{"formula": "ZrNi₃P₂", "sg": "No. 12", "xc": "r2SCAN", "magnetic moment per atom [μ_B/atom]": 0.00}
{"formula": "Sr₃₂HfV₇N₃₂", "sg": "No. 1", "xc": "r2SCAN", "remark": "the magnetic order is undecided", "magnetic moment per atom [μ_B/atom]": 0.01}
{"formula": "CaInI₃", "sg": "No. 63", "xc": "r2SCAN+rVV10", "magnetic moment per atom [μ_B/atom]": 0.00}
{"formula": "SnB₂O₃F₂", "sg": "No. 157", "xc": "r2SCAN+rVV10", "magnetic moment per atom [μ_B/atom]": 0.00}
{"formula": "Zn₂GaV₃O₁₁", "sg": "No. 2", "xc": "r2SCAN", "magnetic moment per atom [μ_B/atom]": 0.00}
{"formula": "MgZn2-type YTc₂", "xc": "r2SCAN+rVV10", "magnetic moment per atom [μ_B/atom]": 0.00}
{"formula": "InNb₆Te₈", "sg": "No. 148", "xc": "r2SCAN", "magnetic moment per atom [μ_B/atom]": 0.00}
{"formula": "Hf4Al2CN", "sg": "P-3m1", "xc": "r2SCAN", "magnetic moment per atom [μ_B/atom]": 0.00}
{"formula": "In12IrV3O28", "sg": "Cm", "xc": "r2SCAN", "magnetic moment per atom [μ_B/atom]": 0.00}
{"formula": "Mg₈Sn₈Sb₁₅N", "sg": "No. 5", "xc": "HSEsol", "magnetic moment per atom [μ_B/atom]": 0.00}
{"formula": "CsCl-type CaPd", "sg": "No. 221", "xc": "r2SCAN", "magnetic moment per atom [μ_B/atom]": 0.00}
{"formula": "Al₃SiCN₃", "sg": "No. 6", "xc": "HSE06", "magnetic moment per atom [μ_B/atom]": 0.00}
{"formula": "MgZn3O4", "sg": "I-42m", "xc": "r2SCAN+rVV10", "magnetic moment per atom [μ_B/atom]": 0.00}
{"formula": "ZrTi₅N₄", "sg": "No. 12", "xc": "r2SCAN", "magnetic moment per atom [μ_B/atom]": 0.00}
{"formula": "Hf₃Zn₃N", "sg": "No. 227", "xc": "r2SCAN+rVV10", "magnetic moment per atom [μ_B/atom]": 0.00}
{"formula": "MgCdSe₂", "sg": "No. 115", "xc": "HSE06", "magnetic moment per atom [μ_B/atom]": 0.00}
{"formula": "Co7Ge8NbTe8", "sg": "P1", "xc": "r2SCAN", "magnetic moment per atom [μ_B/atom]": 0.00}
{"formula": "Ca₃Al₂Ge₃O₁₂ garnet", "xc": "r2SCAN", "magnetic moment per atom [μ_B/atom]": 0.00}
{"formula": "BaAg2Mn(AsO4)2", "sg": "P-3", "xc": "r2SCAN+rVV10", "magnetic moment per atom [μ_B/atom]": 0.00}
{"formula": "Bi₂Ge₃S₆", "sg": "No. 160", "xc": "r2SCAN+rVV10", "magnetic moment per atom [μ_B/atom]": 0.00}
{"formula": "TaPt₃", "sg": "No. 59", "xc": "r2SCAN+rVV10", "magnetic moment per atom [μ_B/atom]": 0.00}
{"formula": "Cu₈In₄Al₄PTe₁₅", "sg": "No. 1", "xc": "HSEsol", "magnetic moment per atom [μ_B/atom]": 0.00}
{"formula": "Co₂InSn", "sg": "No. 225", "xc": "r2SCAN", "magnetic moment per atom [μ_B/atom]": 0.42}
{"formula": "Li₂ZnSnS₄", "sg": "No. 7", "xc": "r2SCAN", "magnetic moment per atom [μ_B/atom]": 0.00}